1. O₆OsTc (space group P4/mmm): GGA-PBEsol atomic volume 13.0 A^3/atom
2. C₂GeRe₄SiY₂ (space group Amm2), at a pressure of 6 GPa: PET-OMAD-S (machine-learned potential) atomic volume 15.1 A^3/atom
3. Ba₂O₆TiZr (space group Fm3̄m): PET-MAD-S 1.6 (machine-learned potential) atomic volume 13.7 A^3/atom
4. SbSe₄V (space group P6̄m2), without spin polarization: DFT-LDA atomic volume 21.1 A^3/atom